{"compound": "monolayer phosphorene on Mo(100)", "method": "r2SCAN+rVV10", "remark": "the sheet didn't stay whole", "ideal work of separation (unrelaxed) [J m-2]": 6.77, "vertical distance between the monolayer and the surface [angstrom]": 1.54, "contact work function [eV]": 3.89, "vacuum level change (sheet-covered minus bare surface) [eV]": 0.657}
{"compound": "P-3m1 SrZn2P2(0001) on F-43m GaAs(111)B", "method": "r2SCAN+rVV10", "interfacial work of separation [J m-2]": 1.08, "shortest nearest-neighbour distance across the interface [angstrom]": 2.44, "interfacial dipole [eV]": -0.183}
{"compound": "In0.5Ga0.5As/In0.5Al0.5As0.8125P0.1875 heterojunction on InP(001)", "method": "HSE06 + SOC", "conduction-band offset (In0.5Al0.5As0.8125P0.1875 minus In0.5Ga0.5As) [eV]": 0.572, "valence-band offset (In0.5Ga0.5As minus In0.5Al0.5As0.8125P0.1875) [eV]": 0.318, "theoretical energy gap of In0.5Ga0.5As [eV]": 0.652, "theoretical energy gap of In0.5Al0.5As0.8125P0.1875 [eV]": 1.54}
{"compound": "CaPtO3(010) [Cmcm] deposited on ZrO2(111) [Fm-3m]", "method": "r2SCAN+rVV10 with HSE06 band edges", "valence-band offset (CaPtO3 minus ZrO2) [eV]": 0.773, "conduction-band offset (CaPtO3 minus ZrO2) [eV]": -1.11}
{"compound": "Mo3Ga(100) [Pm-3n]/GeAsSe(001) [Pnna] Schottky contact", "method": "r2SCAN+rVV10 with HSE06 band edges", "remark": "this method failed a lab check: a barrier's change between two metals on one substrate", "ΦBn [eV]": 1.37, "ΦBp [eV]": 0.906}
{"compound": "P4/mmm FePt(100) on Cmcm TiSi2(010)", "method": "r2SCAN+rVV10", "shortest nearest-neighbour distance across the interface [angstrom]": 2.34}
{"compound": "HgF2(100) [Fm-3m] deposited on BN(100) [F-43m]", "method": "r2SCAN+rVV10 with HSE06 band edges", "valence-band offset (HgF2 minus BN) [eV]": -0.121, "conduction-band offset (HgF2 minus BN) [eV]": -3.43}
{"compound": "MgO(110)/Ir(111) interface", "method": "r2SCAN+rVV10", "remark": "this method failed a lab check: a work of adhesion's change between two substrates", "interfacial work of separation [J m-2]": 2.16, "Wad (capped at 2γ_metal) [J m-2]": 2.16, "θc [degrees]": 105}
{"compound": "Al0.6875Ga0.3125As/In0.4375Al0.5625As heterojunction on In0.4375Al0.5625As(110)", "method": "HSE06 + SOC", "conduction-band offset (In0.4375Al0.5625As minus Al0.6875Ga0.3125As) [eV]": -0.0437, "valence-band offset (Al0.6875Ga0.3125As minus In0.4375Al0.5625As) [eV]": 0.0612, "theoretical energy gap of Al0.6875Ga0.3125As [eV]": 1.57, "theoretical energy gap of In0.4375Al0.5625As [eV]": 1.58}
{"compound": "I4/mmm TiAl3(101) on Fd-3m ZnAl2S4(111)", "method": "r2SCAN+rVV10", "shortest nearest-neighbour distance across the interface [angstrom]": 2.28, "interfacial dipole [eV]": 1.00}
{"compound": "Co2MnSi(110) [Fm-3m]/ZnCN2(110) [I-42d]", "method": "r2SCAN+rVV10", "shortest nearest-neighbour distance across the interface [angstrom]": 2.07, "interfacial dipole [eV]": -0.502}
{"compound": "AlF3(11-20) [R-3c]/SrF2(110) [Fm-3m], coincidence cell 2", "method": "r2SCAN+rVV10", "interfacial work of separation [J m-2]": 0.779, "shortest nearest-neighbour distance across the interface [angstrom]": 1.72, "interfacial dipole [eV]": 2.60}